Calculated properties

With r2SCAN ΔSCF, we obtain for an In atom (neighbours O at 2.08, 2.12, 2.19, 2.28, 2.37 and 2.37 Å; nearest metal Zn at 3.13 Å; 2.61 Å from the defect) at interstitial H (charge +1; as a hydroxyl; nearest metals In at 2.6 Å, In at 2.6 Å, Zn at 2.8 Å, In at 2.8 Å and Zn at 3.0 Å) in low-density amorphous InGaZnO₄ (4.75 g/cm³) (remark: not checked against measurements; a learned potential made the glass; without the cell's charged background, about 0.2 eV higher per unit of positive charge) an indium 3d core-level binding energy minus its mean value in the film without defects of 0.46 eV.
With r2SCAN ΔSCF, we obtain for palladium at the indium position (PdIn) in cubic indium(III) oxide (charge +1, on the In site with 6 O at 2.18 Å, atom: In with 6 O at 2.11 to 2.22 Å, 3.8 Å from the defect) (remark: such values missed their lab check, which had only other elements) an In 3d core-level shift relative to the same site in the perfect crystal of 0.33 eV, an In 3d core-level shift with respect to the site-averaged pristine bulk value of 0.35 eV, an In 3d initial-state CLS vs. the equivalent site in defect-free bulk of 0.38 eV and a final-state contribution to the In 3d core-level shift relative to the same site in the perfect crystal of -0.05 eV.
With HSE06 ΔSCF on r2SCAN geometries, we obtain for an In atom (neighbours O at 2.08, 2.09, 2.09, 2.16 and 2.23 Å; nearest metal In at 3.14 Å) in a-In–Ga–Zn–O with cation ratio In:Ga:Zn = 10:1:1 (undefected host, quenched structure no. 4) (remark: not checked against measurements; a learned potential made the glass) an indium 3d core-level binding energy minus its mean value in the film without defects of -0.08 eV.